First-principles data

a-InGaZnO₄ obtained at a quenching rate of 270 K ps⁻¹, O atom (bonded to 1 In and 2 Ga; 3.97 Å from the defect) at interstitial H (charge -1; as H on metal; nearest metals In at 1.8 Å, Zn at 2.1 Å, In at 2.8 Å, Ga at 3.1 Å and Zn at 3.3 Å) by HSE06 on r²SCAN geometries (remark: such values missed their lab check; a learned potential made the glass; usually not the lowest form at this charge; includes a lasting rearrangement of the glass) => C_Q (e²qQ/h) of ¹⁷O 5.35 MHz